Computed values

Task: estimate the r²SCAN result for rhombohedral Hf2CN (R-3m, rhombohedral).
Answer: depth of absorption at 30.4 nm by TDDFT 6.6 nm, depth of absorption at 58.4 nm by TDDFT 7.2 nm, reflectance at 30.4 nm by TDDFT 3.48 % and reflectance at 58.4 nm by TDDFT 23.3 %

Task: estimate the r²SCAN result for orthorhombic V5AlC2 (Immm, orthorhombic).
Answer: depth of absorption at 30.4 nm by TDDFT 21.0 nm, depth of absorption at 58.4 nm by TDDFT 9.3 nm, reflectance at 30.4 nm by TDDFT 0.34 % and reflectance at 58.4 nm by TDDFT 19.5 %

Task: estimate the r²SCAN result for monoclinic MnZr2Se4 (C2/m, monoclinic).
Answer: depth of absorption at 30.4 nm by TDDFT 18.2 nm, depth of absorption at 58.4 nm by TDDFT 19.8 nm, reflectance at 30.4 nm by TDDFT 0.91 % and reflectance at 58.4 nm by TDDFT 8.6 %

Task: estimate the r²SCAN result for monoclinic IrMoO6 (P21/c, monoclinic).
Answer: depth of absorption at 30.4 nm by TDDFT 15.9 nm, depth of absorption at 58.4 nm by TDDFT 8.5 nm, reflectance at 30.4 nm by TDDFT 0.74 % and reflectance at 58.4 nm by TDDFT 7.1 %

Task: estimate the r²SCAN result for CaIrO3 (Cmcm).
Answer: depth of absorption at 30.4 nm by TDDFT 11.2 nm, depth of absorption at 58.4 nm by TDDFT 7.8 nm, reflectance at 30.4 nm by TDDFT 4.1 % and reflectance at 58.4 nm by TDDFT 8.1 %

Task: estimate the r²SCAN result for monoclinic Pr2Rh2Cu (C2/c, monoclinic).
Answer: depth of absorption at 30.4 nm by TDDFT 17.4 nm, depth of absorption at 58.4 nm by TDDFT 7.9 nm, reflectance at 30.4 nm by TDDFT 1.56 % and reflectance at 58.4 nm by TDDFT 7.7 %

Q: What does r²SCAN give for cubic Ga3AlP4 (P-43m, cubic)?
A: The depth of absorption at 30.4 nm by TDDFT is 98.3 nm, the depth of absorption at 58.4 nm by TDDFT is 37.7 nm, the reflectance at 30.4 nm by TDDFT is 0.13 % and the reflectance at 58.4 nm by TDDFT is 5.5 %.

Task: estimate the r²SCAN result for Li2CuO2 (Immm).
Answer: depth of absorption at 30.4 nm by TDDFT 21.0 nm, depth of absorption at 58.4 nm by TDDFT 10.0 nm, reflectance at 30.4 nm by TDDFT 0.55 % and reflectance at 58.4 nm by TDDFT 7.5 %

Task: estimate the r²SCAN result for trigonal PbCu2SiS4 (P3221, trigonal).
Answer: depth of absorption at 30.4 nm by TDDFT 36.7 nm, depth of absorption at 58.4 nm by TDDFT 13.6 nm, reflectance at 30.4 nm by TDDFT 0.25 % and reflectance at 58.4 nm by TDDFT 8.3 %

Q: What does r²SCAN give for cubic yttrium iridate (Fd-3m, cubic)?
A: The depth of absorption at 30.4 nm by TDDFT is 10.7 nm, the depth of absorption at 58.4 nm by TDDFT is 8.4 nm, the reflectance at 30.4 nm by TDDFT is 3.07 % and the reflectance at 58.4 nm by TDDFT is 6.9 %.

Task: estimate the r²SCAN result for SrLaNiRuO6 (Pc).
Answer: depth of absorption at 30.4 nm by TDDFT 14.5 nm, depth of absorption at 58.4 nm by TDDFT 7.4 nm, reflectance at 30.4 nm by TDDFT 2.08 % and reflectance at 58.4 nm by TDDFT 8.3 %

Task: estimate the r²SCAN result for HfTiCN (R3m).
Answer: depth of absorption at 30.4 nm by TDDFT 9.8 nm, depth of absorption at 58.4 nm by TDDFT 6.4 nm, reflectance at 30.4 nm by TDDFT 1.51 % and reflectance at 58.4 nm by TDDFT 25.5 %

Q: What does r²SCAN give for RuNbO4 (I41md)?
A: The depth of absorption at 30.4 nm by TDDFT is 10.8 nm, the depth of absorption at 58.4 nm by TDDFT is 7.4 nm, the reflectance at 30.4 nm by TDDFT is 1.63 % and the reflectance at 58.4 nm by TDDFT is 9.1 %.

Q: What does r²SCAN give for monoclinic Ba3BiRuIrO9 (Cc, monoclinic)?
A: The depth of absorption at 30.4 nm by TDDFT is 18.9 nm, the depth of absorption at 58.4 nm by TDDFT is 5.0 nm, the reflectance at 30.4 nm by TDDFT is 1.17 % and the reflectance at 58.4 nm by TDDFT is 15.9 %.

Task: estimate the r²SCAN result for cubic CaV4Se8 (F-43m, cubic).
Answer: depth of absorption at 30.4 nm by TDDFT 66.6 nm, depth of absorption at 58.4 nm by TDDFT 18.1 nm, reflectance at 30.4 nm by TDDFT 0.15 % and reflectance at 58.4 nm by TDDFT 7.9 %

Q: What does r²SCAN give for NiV4S8 (C2/m)?
A: The depth of absorption at 30.4 nm by TDDFT is 64.6 nm, the depth of absorption at 58.4 nm by TDDFT is 9.2 nm, the reflectance at 30.4 nm by TDDFT is 0.16 % and the reflectance at 58.4 nm by TDDFT is 27.8 %.

Q: What does r²SCAN give for C40 chromium disilicide?
A: The depth of absorption at 30.4 nm by TDDFT is 78.2 nm, the depth of absorption at 58.4 nm by TDDFT is 14.1 nm, the reflectance at 30.4 nm by TDDFT is 0.33 % and the reflectance at 58.4 nm by TDDFT is 47.4 %.

Q: What does r²SCAN give for monoclinic Sr3Al2P4 (C2/c, monoclinic)?
A: The depth of absorption at 30.4 nm by TDDFT is 53.4 nm, the depth of absorption at 58.4 nm by TDDFT is 21.3 nm, the reflectance at 30.4 nm by TDDFT is 0.54 % and the reflectance at 58.4 nm by TDDFT is 1.9 %.

Task: estimate the r²SCAN result for orthorhombic Mo5GaC2 (Immm, orthorhombic).
Answer: depth of absorption at 30.4 nm by TDDFT 8.4 nm, depth of absorption at 58.4 nm by TDDFT 6.6 nm, reflectance at 30.4 nm by TDDFT 2.02 % and reflectance at 58.4 nm by TDDFT 27.5 %

Q: What does r²SCAN give for hexagonal YCo3B2 (P6/mmm, hexagonal)?
A: The depth of absorption at 30.4 nm by TDDFT is 15.1 nm, the depth of absorption at 58.4 nm by TDDFT is 9.2 nm, the reflectance at 30.4 nm by TDDFT is 2.36 % and the reflectance at 58.4 nm by TDDFT is 10.2 %.

Q: What does r²SCAN give for Ca3Cr2Si4O14 (C2/c)?
A: The depth of absorption at 30.4 nm by TDDFT is 16.4 nm, the depth of absorption at 58.4 nm by TDDFT is 7.4 nm, the reflectance at 30.4 nm by TDDFT is 1.6 % and the reflectance at 58.4 nm by TDDFT is 10.2 %.

Task: estimate the r²SCAN result for triclinic Sr4ZnIr3O12 (P-1, triclinic).
Answer: depth of absorption at 30.4 nm by TDDFT 12.6 nm, depth of absorption at 58.4 nm by TDDFT 8.8 nm, reflectance at 30.4 nm by TDDFT 2.51 % and reflectance at 58.4 nm by TDDFT 6.2 %

Q: What does r²SCAN give for cubic MgCr4S8 (F-43m, cubic)?
A: The depth of absorption at 30.4 nm by TDDFT is 127.0 nm, the depth of absorption at 58.4 nm by TDDFT is 12.2 nm, the reflectance at 30.4 nm by TDDFT is 0.16 % and the reflectance at 58.4 nm by TDDFT is 16.4 %.

Q: What does r²SCAN give for triclinic Li2Ni5O9 (P1, triclinic)?
A: The depth of absorption at 30.4 nm by TDDFT is 12.3 nm, the depth of absorption at 58.4 nm by TDDFT is 6.6 nm, the reflectance at 30.4 nm by TDDFT is 1.51 % and the reflectance at 58.4 nm by TDDFT is 12.2 %.

Q: What does r²SCAN give for Pt7Sn (Fm-3m)?
A: The depth of absorption at 30.4 nm by TDDFT is 8.8 nm, the depth of absorption at 58.4 nm by TDDFT is 4.6 nm, the reflectance at 30.4 nm by TDDFT is 3 % and the reflectance at 58.4 nm by TDDFT is 24.4 %.

Task: estimate the r²SCAN result for orthorhombic MoFe2B4 (Immm, orthorhombic).
Answer: depth of absorption at 30.4 nm by TDDFT 14.8 nm, depth of absorption at 58.4 nm by TDDFT 6.0 nm, reflectance at 30.4 nm by TDDFT 1.27 % and reflectance at 58.4 nm by TDDFT 38.5 %

Q: What does r²SCAN give for Ba2BiIrO6 (R-3)?
A: The depth of absorption at 30.4 nm by TDDFT is 18.4 nm, the depth of absorption at 58.4 nm by TDDFT is 5.1 nm, the reflectance at 30.4 nm by TDDFT is 1.12 % and the reflectance at 58.4 nm by TDDFT is 15.9 %.

Task: estimate the r²SCAN result for hexagonal GdCo3B2 (P6/mmm, hexagonal).
Answer: depth of absorption at 30.4 nm by TDDFT 16.1 nm, depth of absorption at 58.4 nm by TDDFT 7.9 nm, reflectance at 30.4 nm by TDDFT 1.98 % and reflectance at 58.4 nm by TDDFT 11.1 %

Q: What does r²SCAN give for tetragonal UIr2Si2 (I4/mmm, tetragonal)?
A: The depth of absorption at 30.4 nm by TDDFT is 17.6 nm, the depth of absorption at 58.4 nm by TDDFT is 8.5 nm, the reflectance at 30.4 nm by TDDFT is 1.71 % and the reflectance at 58.4 nm by TDDFT is 14.6 %.

Task: estimate the r²SCAN result for cubic V6AlSn (Pm-3, cubic).
Answer: depth of absorption at 30.4 nm by TDDFT 21.4 nm, depth of absorption at 58.4 nm by TDDFT 23.4 nm, reflectance at 30.4 nm by TDDFT 0.38 % and reflectance at 58.4 nm by TDDFT 7.5 %

Q: What does r²SCAN give for monoclinic lithium ruthenate (C2/m, monoclinic)?
A: The depth of absorption at 30.4 nm by TDDFT is 16.0 nm, the depth of absorption at 58.4 nm by TDDFT is 5.8 nm, the reflectance at 30.4 nm by TDDFT is 1.31 % and the reflectance at 58.4 nm by TDDFT is 17.9 %.

Q: What does r²SCAN give for orthorhombic NiGe (Pnma)?
A: The depth of absorption at 30.4 nm by TDDFT is 25.3 nm, the depth of absorption at 58.4 nm by TDDFT is 15.1 nm, the reflectance at 30.4 nm by TDDFT is 0.38 % and the reflectance at 58.4 nm by TDDFT is 10.3 %.